Calculated properties

cubic Cu₄ScMg (F4̄3m, no. 216), silver substituting for magnesium, 12.5% Ag-doped by MS1 => density of states within about 0.4 eV of the Fermi level 0.493 states/eV per atom
MgCd2Zn3Se6 (P3m1), neutral Se vacancy (site 5 of 6), 36-atom cell by r²SCAN => mean outward shift of the defect site's first shell of neighbours -0.010 Å, largest shift of a host atom 0.970 Å
Ir₂Lu₂O₇ pyrochlore, phosphorus substituting for oxygen (next to 4 Lu), 1-in-28 replacement by vdW-DF => density of states within about 0.4 eV of the Fermi level 0.449 states/eV per atom
monoclinic ordered Co₃Si₁.₅Ge₀.₅ (Cm, no. 8) by MACE-MPA-0 (machine-learned potential) => volume 12 Å³/atom
tetragonal Al₈Cu₄Ca (I4/mmm, no. 139) by HLE17 => density of states within about 0.4 eV of the Fermi level 0.244 states/eV per atom
orthorhombic ZrCuScSe₄ (Imma, no. 74), cadmium substituting for scandium, 1-in-4 replacement by HSE => theoretical widest gap near the Fermi level 0.599 eV, theoretical gap between filled and empty levels 0.000 eV
orthorhombic Zn₆Pt₅ (Immm, no. 71), neutral platinum antisite on the zinc site (12-fold site), simulation box of 33 atoms by r²SCAN => density of states within about 0.4 eV of the Fermi level 0.270 states/eV per atom
TaMo3 (P4/nmm), (100) surface, 9.5 Å film by r²SCAN => work function 4.0 eV